Calculated properties

Q: What does r2SCAN+D3(BJ) give for AsS [C2/c]?
A: The computed smallest direct gap is 2.042 eV.

In experiments on Fe2Si (phase not stated), the density is 7 g/cm³.
Task: estimate the DFT (PBEsol) result for trigonal diiron silicide [P-3m1] (collinear AFM, moments changing sign from one (11-20) plane to the next).
Answer: density 7.436 g/cm³ and mean distance to the nearest neighbour 2.357 Å